Calculated properties

At the PBE0-D3(BJ)//ωB97X-D3(BJ) level, gas-phase silyl group transfer between MoO2Cl2 and Si2H6 producing MoO2(SiH3)Cl and SiH3Cl (remark: not checked against measurements; DFT didn't confirm the whole path; part of the path wasn't followed, so the barrier may be higher) shows a transition-state enthalpy at 298 K (relative to the separated reactants, singlet path) of 120.6 kJ/mol.
At the PBEsol on r2SCAN geometries level, Rh_Ta in a-TaC (sample mean, one value per site) (remark: not checked against measurements; a learned potential made the glass) shows a substitution energy (against bulk Rh and bulk Ta) of 1.70 eV.
According to PBEsol ΔSCF on r2SCAN+rVV10 geometries, a C atom (bonded to 3 H and C; one of 3 alike) of intact adsorbed AlEt3 on Si(100)-(2×1) slab with one OH at the same end of every dimer in a row and one H at the opposite end (surface coverage 0.85 nm⁻²) (remark: not checked against measurements) has a core-level C 1s binding-energy shift (relative to C bonded to 3 H and C in gaseous AlEt3) of -1.78 eV.
According to transition-state theory on r2SCAN+rVV10, the reaction Si-CH3 + HF → Si-F + CH4 of one molecule with one Si-CH3 bond in amorphous organosilicate dielectric (SiCOH) averaging 0.33 methyl groups per silicon atom (simulated as Si30C10O55H30) (for one 1.84 Å Si–C bond selected for low transition-state energy, attacked Si coordinated by 3 O and 1 C, leaving C by 3 H and 1 Si, at 110°, 111° and 112° to the breaking bond) (remark: not checked against measurements; the glass is a bond-switching model; no tunnelling or back reaction) has a log10 of the prefactor in s⁻¹ (including the zero-point term, 900 °C) of 12.3.
At the r2SCAN level, the 18 non-hydroxyl O atoms (those within 4 Å of the defect) at an O vacancy holding two H (charge +2; as one H on metal and a hydroxyl; the missing O was bonded to 2 In and 1 Ga; nearest metals Ga at 1.8 Å, In at 2.1 Å, In at 3.0 Å, Ga at 3.7 Å and Ga at 3.7 Å) in amorphous InGaZnO4 (remark: not checked against measurements; a learned potential made the glass; without the cell's charged background, about 0.2 eV higher per unit of positive charge) shows a mean initial-state O 1s binding-energy shift (relative to the same atoms without the defect) of 0.18 eV.
At the LC-ωPBE-D3(BJ)/SMD//B3LYP-D4 with no outer waters level, the aqueous conversion of [Cd(C2H4NO2)(H2O)4]⁺ (octahedral, singlet, ligand bound by 1 amine N and 1 carboxyl O) to [Cd(C2H4NO2)(H2O)5]⁺ (octahedral, singlet, ligand bound by 1 amine N) (balanced by liquid water; ligand, in any protonation state: glycinate) (remark: not checked against measurements) shows a standard Gibbs energy change at 25 °C of 33.1 kJ/mol.
At the r2SCAN+rVV10//rev-vdW-DF2 level, the reaction TiBr4* + Si* → TiBr3* + SiBr* on Si-terminated C54-TiSi2(111) precovered with 8.8 Si per nm² (surface cell area 1.36 nm²) (remark: the same calculation in rev-vdW-DF2 missed its lab check on clean surfaces' barriers) shows an activation barrier from the separately adsorbed reactants of 0.72 eV and an energy of the transition state less that on the clean surface, both relative to the gas of 1.04 eV.
At the B2GP-PLYP-D3(BJ)//ωB97X-D3(BJ) level, the gas-phase dissociation SiF4(thf) → SiF4 + THF (thf: tetrahydrofuran) (remark: not checked against measurements) shows a bond dissociation energy at 0 K of 0.23 eV.